Calculated properties

Ti2CoAl3 in P4mm, at 5 GPa; WC; N(E) within ~0.2 eV of E_F 0.775 states/eV per atom
Sn₂TaNb₃Ge₄Sb₂ in I4mm, #107; DFT-PBEsol; theoretical density 9.119 g/cm3; ⟨d_NN⟩ 2.734 angstrom; cell length a 5.208 angstrom; cell length c 16.53 angstrom; ⟨d⟩ from the Sn site to its 17 NNs 3.335 angstrom